HSE06 run on monoclinic hafnium oxide, complex formed by a substitutional magnesium impurity at the hafnium site and copper in an interstitial position finished: spin magnetic moment in the +2 charge state = 1 μB, spin magnetic moment in the +1 charge state = 0 μB, spin magnetic moment in the 0 charge state = 1 μB, spin magnetic moment in the -1 charge state = 0 μB, spin magnetic moment in the -3 charge state = 0 μB